compound  space group  case  theory  calculated Eg [eV]
BaAgCuS2  P4/nmm  -  DFT-HSE06  1.7
ahrensite (Fe2SiO4)  -  -  DFT-HSE06  3.1
TlInP2Se6  P-1  -  DFT-HSE06  2.3
BaCaTc2O6  R32  -  DFT-HSE06  2.7
trigonal Tl2MoO4  -  -  DFT-HSE06  4.1
MgAu4Sn5  Pmc21  -  DFT-r2SCAN  0.0
SrBeNBr  Cmce  -  DFT-HSE06  3.1
KCo3GeAs2  Fmmm  -  DFT-r2SCAN  0.0
Mg3PN  Imma  -  an optimally tuned hybrid  2.6
SrCuAl2Si  P4/nmm  -  DFT-PBE  0.0
RbLiMoO4  Cc  -  r2SCANh  6.0
Y5Mg9Ga4  Amm2  -  DFT-r2SCAN  0.0
Li2PbF6  P-31m  -  DFT-HSE06  5.6
La4Rh3Te4  Imm2  -  DFT-PBE  0.0
ZnPt3O4  Cmmm  no spin  DFT-r2SCAN  0.0
RbAlF4  P4/mmm  -  DFT-HSE06  9.4
Rh2TiSn  I4/mmm  -  DFT-r2SCAN  0.0
Na2Se  P-62m  -  DFT-HSE06  2.4
CsMo2Cl7  P21/m  -  DFT-r2SCAN  2.1
ZnMnCl4  Fdd2  -  r2SCAN+U+rVV10  3.3
C15 YbPt2  -  -  DFT-r2SCAN  0.0
MnSeO4  I-4  -  r2SCAN+U  3.3
Ba3GaS4Cl  Pnma  -  DD-r2SCANH with spin-orbit coupling  5.0
K2CrP2  Ibam  -  DFT-HSE06  0.7